Computed values

tetragonal KAcPH [P4/nmm] | PBEsol | mh* (harmonic average over directions): 0.886 m₀ | GH: 23.61 GPa | VRH Young's modulus: 60.69 GPa | second-order elastic constant C11: 94.77 GPa | second-order elastic constant C12: 14.59 GPa